Calculated properties

Within r²SCAN on r²SCAN+rVV10 geometries, a surface Cu atom (bonded to 8 Cu, and to Mo of the adsorbate; level with the adsorbate-free surface's top heavy atom) beside reacted MoO2Cl2 (split into ClMoO2 (on Cu) and Cl (on Cu)) on clean Cu(100) (surface coverage 0.99 nm⁻²) (remark: other products may be lower) is found to have a Q_Bader of Cu (ground state) of -0.17 e and a Bader charge of Cu with the core hole (hole charge included) of 0.31 e.

Within r²SCAN+rVV10, isolated Cu atom on defective free-standing ML 1H-WSe₂ (one V_Se, upper Se sublayer) (adsorption site on approach from below) is found to have a QTAIM charge of Cu of 0.42 e, a Hirshfeld atomic spin moment, Cu of 0.09 Bohr magnetons, a net magnetic moment (spin) of 1 Bohr magnetons, a minimum Cu–Se separation of 2.31 angstrom and a minimum Cu–W separation of 2.75 angstrom.

Interstitial Cu at the coherent twin boundary on (111) in zinc selenide (ZnSe) [F-43m, no. 216] (ortho-twin, in the +1 charge state) was studied in r²SCAN, where its Bader charge on Cu at the most stable fault site equals 0.39 e, its d_min(Cu–X) at the minimum-energy site in the fault, X = any neighbouring atom equals 2.478 angstrom, its Bader charge of Cu far from the fault equals 0.39 e and its d_NN(Cu) far from the fault equals 2.479 angstrom.

The V_O-Hᵢ complex in cuprous oxide (Cu₂O) [Pn-3m, no. 224] (charge state -1) was studied in r²SCAN, where its average Bader charge of 2 Cu atoms 1.2 Å from the defect center equals 0.29 e, its average Bader charge of 2 Cu atoms 2.4 Å from the defect center equals 0.19 e, its average Bader charge of 2 Cu atoms 2.7 Å from the defect center equals 0.57 e, its average Bader charge of 2 O atoms 3.0 Å from the defect center equals -1.10 e, its average Bader charge of 2 O atoms 3.2 Å from the defect center equals -1.10 e and its average Bader charge of 4 Cu atoms 3.3 Å from the defect center equals 0.56 e.